Q: What does r2SCAN meta-GGA give for BiSb7O14 in P1?
A: The mean bond length at the Sb site for 3-fold coordination is 2.020 Å.

Task: estimate the r2SCAN meta-GGA result for the (110) facet of TaNb6Ru7 in C2/m (8.5 Å thick film).
Answer: E_surf 2.76 J m⁻²

Q: What does DFT (PBEsol) give for Ga2Al10AsP7Sb4 in Cm?
A: The enthalpy of formation is -0.30 eV per atom.

Q: What does r2SCAN+SOC give for the (110) facet of Nb3Ru4Al in P4/mmm (10.8 Å thick film)?
A: The computed E_g is 0.00 eV.

Q: What does rVV10 give for indium incorporated on the molybdenum sublattice (site 3 of 3) in WMo3Se4Te4 in Pmm2 (1/6 substitution) (remark: doubtful: the moment doesn't fit the electron count, so bands are partly filled on this k-mesh)?
A: The total spin magnetic moment of the cell is 0.635 Bohr magnetons and the maximum spin magnetic moment on a single atom is 0.145 Bohr magnetons.

Task: estimate the DFT (PBEsol) result for the (110) surface of Pd5Ag3 in Fmmm (4.5 Å film).
Answer: density of electronic states g(E) within roughly 0.2 eV on either side of the Fermi level 0.998 states/eV per atom

Task: estimate the r2SCAN meta-GGA result for a neutral arsenic-site vacancy (next to 3 Ga and 1 In) in In3Ga3As2Sb4 in Cm (36-atom supercell, referenced to the pure elements) (remark: doubtful).
Answer: formation energy 2.72 eV

Q: What does HSE06 hybrid DFT give for Bi substituting for Te in Cu2CdGeSe2Te2 in Fmm2 (1 in 8) (remark: doubtful: a missing or small moment may come from starting with too little spin, or none)?
A: The density of electronic states g(E) within roughly 0.4 eV on either side of the Fermi level is 0.096 states/eV per atom.

Task: estimate the HSE06 hybrid DFT result for the (110) facet of TiRuIrAl in F-43m (8.5 Å thick film) (remark: doubtful: it includes the strain energy of another functional's geometry).
Answer: E_surf 3.08 J m⁻²

Task: estimate the r2SCAN+rVV10 result for Pb2MoO5 in I4mm.
Answer: lattice parameter along the a axis 5.773 Å, unit cell dimension c 8.576 Å, density ρ 6.860 g cm⁻³, mean NN distance 1.977 Å and mean bond length at the Pb site for 4-fold coordination 2.381 Å
As measured, Pb2MoO5 (C2/m) has a density of 7.1 g/cm³ (single crystal).

Task: estimate the r2SCAN meta-GGA result for the (11-20) facet of Cr2ZnC in R-3m (8.4 Å thick film).
Answer: density of electronic states g(E) within roughly 0.2 eV on either side of the Fermi level 0.552 states/eV per atom, spin polarization P close to the Fermi level -1.16 % and maximum spin magnetic moment on a single atom 3.246 Bohr magnetons

Q: What does HSE06 hybrid DFT give for the (100) facet of HgZnSeTe in Pmn2_1 (8.5 Å thick film)?
A: The computed E_g is 1.90 eV.

Q: What does MACE-MPA-0 (machine-learned potential) give for antimony incorporated on the magnesium sublattice in MgLaNO in Pca2_1 (1/8 substitution)?
A: The substitution energy is 3.90 eV.

Task: estimate the HSE06 hybrid DFT result for the (110) facet of Zr5Fe4Rh in P4/mmm (8.9 Å thick film).
Answer: density of electronic states g(E) within roughly 0.2 eV on either side of the Fermi level 0.488 states/eV per atom, spin polarization P close to the Fermi level 4.10 % and maximum spin magnetic moment on a single atom 2.950 Bohr magnetons

Task: estimate the r2SCAN meta-GGA result for the (10-10) facet of Fe3Co2Pt in P-3m1 (7.0 Å thick film).
Answer: workfunction 4.08 eV

Task: estimate the DFT (PBEsol) result for V2Co2RhPt in Pm (remark: doubtful: it relaxed to a cell whose proportions differ from the given one's by over 8%).
Answer: density of electronic states g(E) within roughly 0.4 eV on either side of the Fermi level 1.061 states/eV per atom and alloy formation enthalpy from the Cmmm parent compounds V2Rh3Pt and V2Co3Pt 5.268 meV per atom